DFT results

Tl4Ta2S11 in P-1
functional: r²SCAN+rVV10
E_f: -0.67 eV per atom

Rb2Cr3As3 in Amm2
functional: DFT (r2SCAN)
E_f: -0.44 eV per atom

Pd3SnSb in Cm
functional: DFT (r2SCAN)
E_f: -0.41 eV per atom

C8H16CuF6N4O4V in P2/c
functional: r²SCAN+rVV10
E_f: -0.85 eV per atom

Mg6AuAl2 in P-62m
functional: DFT (r2SCAN)
E_f: -0.17 eV per atom

FeCo4Ni8 in C2/m
functional: DFT (r2SCAN)
E_f: -0.02 eV per atom

La2Ni12Si7 in P-6
functional: DFT (r2SCAN)
E_f: -0.60 eV per atom

NH4PH2Se2 in Cmme
functional: r²SCAN+rVV10
E_f: -0.27 eV per atom

FeNiP4 in P2/m
functional: DFT (r2SCAN)
E_f: -0.42 eV per atom

K6Mg2O5 in C2/m
functional: DFT (r2SCAN)
E_f: -1.65 eV per atom

Ba2MgGa7 in P-4m2
functional: DFT (r2SCAN)
E_f: -0.48 eV per atom

CsFeCrCl6 in C2
functional: r²SCAN+U+rVV10
E_f: -1.56 eV per atom

La2TaNbN5 in Cmc21
functional: DFT (r2SCAN)
E_f: -1.46 eV per atom

Sc6Fe2Sn in Immm
functional: DFT (r2SCAN)
E_f: -0.23 eV per atom

Cd2Cr3O8 in P-1
functional: r²SCAN+U
E_f: -1.84 eV per atom

Y7Au3 in P63mc
functional: DFT (r2SCAN)
E_f: -0.60 eV per atom

Pd4GaAs in Pnma
functional: DFT (r2SCAN)
E_f: -0.52 eV per atom

RbGdHgSe3 in Cmcm
functional: r²SCAN+rVV10
E_f: -1.42 eV per atom

RbMgPuSe3 in Cmcm
functional: r²SCAN+rVV10
E_f: -1.67 eV per atom

K4PoSe in P4/mmm
functional: r²SCAN+rVV10
E_f: -1.16 eV per atom

KNa2VBr6 in R3
functional: r²SCAN+U+rVV10
E_f: -1.49 eV per atom

NaZnAsSe3 in P21/m
functional: r²SCAN+rVV10
E_f: -0.63 eV per atom

Ca6Mg5Al in Immm
functional: DFT (r2SCAN)
E_f: -0.11 eV per atom

CrNi6Pt2 in C2/m
functional: DFT (r2SCAN)
E_f: -0.08 eV per atom